Calculated properties

r2SCAN ΔSCF on r2SCAN+rVV10 geometries run on hydroxylated wurtzite ZnO(0001), with 5.6 bridging OH per nm², surface Zn atom (bonded to 4 O, and to N of the adsorbate; 1.1 Å below the adsorbate-free surface's top heavy atom) beside the adsorbed product of the step O-H* + Sn(iPr)(NMe2)3 → O-Sn(iPr)(NMe2)2* + HNMe2, coverage 0.92 per nm² (remark: its lab check passed, but had no case like this; the slab has an unscreened polarization field; the slab's own field lowers the top's lines by roughly 0.2 eV against the substrate's; the product may have lower forms) finished: core-level Zn 2p3/2 binding-energy shift (relative to the substrate's own line) = -0.09 eV, initial-state part of the Zn 2p3/2 shift (relative to the substrate's own line) = -0.17 eV